{"compound": "monoclinic Hf₃Cu₆Ga₅", "space_group": "C2/m", "system": "neutral point defect V_Ga (8-fold site), 28-site supercell", "method": "r2SCAN", "mean outward shift of the defect site's first shell of neighbours [Å]": -0.181, "largest shift of a host atom [Å]": 0.322}
{"compound": "tetragonal Ca₂Pd₄InSb₃", "space_group": "P4̄m2", "system": "neutral point defect V_Sb (4-fold site), 30-site supercell", "method": "r2SCAN", "mean outward shift of the defect site's first shell of neighbours [Å]": 0.103, "largest shift of a host atom [Å]": 0.152}